GGA-PBEsol run on Hf3P2 (Pnma), W substituting for Hf (site 1 of 3), 1 in 24 finished: substitutional energy = 1.99 eV
SevenNet-l3i5 (machine-learned potential) run on CoNi3Si8 (Pmmm), Ga substituting for Si (next to 4 Ni), 1 in 16 finished: substitutional energy = -0.08 eV
MACE-MPA-0 (machine-learned potential) run on minrecordite CaZnC2O6, aluminum dopant on a carbon site, substitution level 1/8 finished: substitutional energy = -0.76 eV
DFT-LDA run on ζ-Fe2N-type ditungsten carbide, boron dopant on a carbon site, substitution level 1/8 (remark: doubtful: it includes the strain energy of another functional's geometry) finished: substitutional energy = -0.24 eV
r²SCAN run on HfTiGa2As2 (C2, #5), niobium dopant on a titanium site, substitution level 1/6 (remark: doubtful: it includes the strain energy of another functional's geometry) finished: substitutional energy = 0.11 eV
r²SCAN run on Ti8C5 (R-3m, #166), fluorine dopant on a carbon site (site 3 of 3), substitution level 1/10 finished: substitutional energy = -2.25 eV
GGA-PBE run on WMoS2Se2 (P3m1), Bi substituting for Se (site 1 of 4), 1 in 12 (remark: doubtful: it includes the strain energy of another functional's geometry) finished: substitutional energy = 2.05 eV
r²SCAN run on Mg16ScAl12 (I-43m, #217), tin dopant on a magnesium site (16-fold site), substitution level 1/16 finished: substitutional energy = 0.30 eV
r²SCAN run on K2NbBiO6 (Fm-3m), Ta substituting for Nb, 1 in 4 (remark: doubtful: it includes the strain energy of another functional's geometry) finished: substitutional energy = -1.23 eV
PET-OMat-S+D3(BJ) (machine-learned potential) run on HfSnS4 (Imma, #74), aluminum dopant on a tin site, substitution level 1/4 finished: substitutional energy = -0.80 eV
MS2 run on In5GaN6 (P31m, #157), tin dopant on an indium site (site 2 of 2), substitution level 1/15 (remark: doubtful: it includes the strain energy of another functional's geometry) finished: substitutional energy = 0.14 eV
MACE-MPA-0+D3(BJ) (machine-learned potential) run on InAlO3 (R32, #155), cadmium dopant on an indium site, substitution level 1/8 finished: substitutional energy = 1.90 eV